Computed values

Ti2AgAu [Pmm2], SL with (m, n) = (1, 1)
functional: LDA
theoretical electronic band gap: 0.0 eV

VSeS [P-3m1], 4 + 4 superlattice
functional: MS1
theoretical electronic band gap: 0.0 eV

Ti4IrCu [P4/mmm]
functional: HISS
theoretical electronic band gap: 0.0 eV

Ti3TlN [Pm-3m]
functional: HSE06
theoretical electronic band gap: 0.0 eV

RhPb2 [Cmce]
functional: LDA
theoretical electronic band gap: 0.0 eV
measured: RhPb2 (C16, I4/mcm): band gap = 0 eV (a metal, no gap)

Cr2Ir2CoNi [Pm], SL with (m, n) = (1, 1)
functional: PBEsol+DMFT
theoretical electronic band gap: 0.0 eV

Sr2Pt6BC [P4mm], SL with (m, n) = (2, 2)
functional: HSE06
theoretical electronic band gap: 0.0 eV

Y4CdAuZn2 [Pmm2], SL with (m, n) = (1, 1)
functional: OFR2
theoretical electronic band gap: 0.0 eV